Within DFT-r2SCAN, chalcopyrite zinc germanium phosphide is found to have a field gradient Vzz (Zn) of 0.76 ×10²¹ V/m², a field gradient's asymmetry (Zn) of 0.00, a quadrupole coupling size (Zn) of 2.25 MHz, a highest NQR line (Zn) of 0.676 MHz, a field gradient Vzz (Ge) of 0.022 ×10²¹ V/m² and a field gradient's asymmetry (Ge) of 0.00.
Sr2CdSbP (space group Cmc21) was studied in r2SCAN+rVV10, where its field gradient Vzz (P) equals -5.88 ×10²¹ V/m² and its field gradient's asymmetry (P) equals 0.69.